Computed values

| crystal | symmetry | method | remark | result |
|---|---|---|---|---|
| La6YAl | P4/mmm | r²SCAN | metallic, and in good metals electrons carry most of the heat | K/μ 1.74; longitudinal sound velocity 3.09 km s⁻¹; shear-wave speed c_s 1.76 km s⁻¹; mean sound velocity v_m 1.96 km s⁻¹; θ_D 181 K; glass limit of κ_lat 0.35 W/(m K) |
| Nb₃WMo₆ | P2₁/m | r²SCAN | - | mean Bader basin volume V_Bader of Nb 14.7 Å³; mean Bader basin volume V_Bader of W 17.1 Å³; mean Bader basin volume V_Bader of Mo 16.9 Å³ |
| Li₄GeO₄ | Cmcm | r²SCAN | - | electron m* (∥ a) 0.55 m_e; electron effective mass along the b axis 0.60 m_e; conduction-band effective mass along c 0.63 m_e |
| V₅Mn₄Pd | P4/mmm | r²SCAN | may be wrong, to judge by measurements | Curie temp. 2480 K; magnetic transition temperature from mean-field theory (MFT) 3610 K; Curie–Weiss temperature -6070 K; width of the magnon spectrum 922 meV |
| CaAg₃Cl₆ | P1̄ | HSE | - | maximum absolute site-projected moment within Ag spheres 0.39 Bohr magnetons; maximum absolute site-projected moment within Cl spheres 0.12 Bohr magnetons |
| K₂AcBiTe₄ | P2/m | r2SCAN+rVV10 shifted to the HSE06 gap | - | index of refraction at 589 nm almost perpendicular to the ab-plane 2.98; refractive index at 589 nm in a direction 4° from the a axis 3.31; refractive index n_b at 589 nm 3.60 |
| Ag₃Au₁₃ | Amm2 | r²SCAN | - | average Ag Bader charge 0.28 e; average Au Bader charge -0.06 e |
| SrAu₂Sn₂ | C2/m | r²SCAN | - | average Sr Bader charge 1.45 e; average Au Bader charge -0.89 e; average Sn Bader charge 0.16 e |
| SrFe₃(PO₄)₃ | Imma | r2SCAN+U | - | largest local spin moment inside an integration sphere 4.03 Bohr magnetons; min E(other magnetic orders) − min E(altermagnetic orders) -4.4 meV per magnetic atom |
| TiCoAl | P6₃/mmc | r²SCAN | - | reflectance at 450 nm 56 %; reflectance at 550 nm 55 %; reflectance at 633 nm 56 %; reflectance at 650 nm 55 % |
| VFeCu | Cmcm | r²SCAN | - | mean Bader basin volume V_Bader of V 10.4 Å³; mean Bader basin volume V_Bader of Fe 13.6 Å³; mean Bader basin volume V_Bader of Cu 13.0 Å³ |
| C₇H₆O₄ | P1̄ | r2SCAN+rVV10 | - | density-of-states mass of conduction electrons 2.8 m_e; N_c at 300 K 1.2e+20 cm^-3; splitting between the lowest and second-lowest conduction bands 0.14 eV; effective mass of a hole (m*_h) 5.0 m_e; hole DOS mass m_dh 4.5 m_e; 300 K effective density of valence-band states N_V 2.4e+20 cm^-3 |
| C₇H₅IO | P2₁/c | r2SCAN+rVV10 | - | formation energy -0.1 eV per atom |
| TiV₆Mn₂ | C2/m | r²SCAN | metallic, and in good metals electrons carry most of the heat | K/μ 3.18; longitudinal sound velocity 6.61 km s⁻¹; shear-wave speed c_s 3.11 km s⁻¹; mean sound velocity v_m 3.50 km s⁻¹; θ_D 445 K; glass limit of κ_lat 1.3 W/(m K) |
| FeIr₅ | P4/mmm | r²SCAN | - | elastic stiffness constant C11 634 GPa; elastic stiffness constant C12 141 GPa; elastic stiffness constant C13 222 GPa; elastic stiffness constant C33 501 GPa; elastic stiffness constant C44 228 GPa; elastic stiffness constant C66 163 GPa |
| PdSn(BO3)2 | P-1 | r²SCAN | - | volume 11 Å³/atom |